Within PBEsol, trigonal NbTi₂ (P3̄m1) is found to have a density of states within about 0.2 eV of the Fermi energy of 1.366 states/eV per atom.
Within PBE, α-Sn (Fd-3m) (-1.6% uniaxial strain along [001]) is found to have a density of states within about 0.2 eV of the Fermi energy of 0.086 states/eV per atom, a strain energy of 0.982 meV atom⁻¹ and a uniaxial tensile stress (negative in compression) of -0.562 GPa.
Within PBE, rock-salt VC (Fm3̄m) is found to have a density of states within about 0.2 eV of the Fermi energy of 0.571 states/eV per atom, an average Fermi velocity of 4.613 10⁵ m/s, a Voigt–Reuss–Hill shear modulus of 215.0 GPa, an E_VRH of 522.7 GPa, a single-crystal elastic constant C11 of 645.4 GPa and a single-crystal elastic constant C12 of 136.9 GPa. As measured, it has a shear modulus of 159 GPa and a Young's modulus of 430 GPa (cubic).
Ba2TiTaO6 (P4/mmm) (-3% biaxial strain in the (001) plane) was studied in PBE+rVV10L, where its density of states within about 0.2 eV of the Fermi energy equals 0.226 states/eV per atom, its strain energy equals 31.18 meV atom⁻¹ and its average in-plane normal stress (+ tensile, − compressive) equals -12.92 GPa.